- Zn$_2$SnO$_4$ (P$_{4122}$):Zr_Sn 12.5%, 1.5×10²¹ cm⁻³, regularly spaced neutral dopants, constrained to the pristine r2SCAN cell, no SO coupling: HSE06 on r²SCAN geometries (remark: not checked against measurements) mean energy of the Zr d level in the conduction band (above the valence band edge) 6.56 eV, bottom of the Zr d level in the conduction band (above the valence band edge) 6.28 eV, top of the Zr d level in the conduction band (above the valence band edge) 7.01 eV, filling of the Zr d level in the conduction band 0.0 %, share on Zr of the Zr d level in the conduction band 60 %